LDA predicts that NiTaNbMo3 (Cmm2) (using the TiTaNbMo3 cell parameters) has a mean nearest-neighbour distance of 2.644 Å and a ⟨d⟩ from the Ni site to its 14 NNs of 2.821 Å.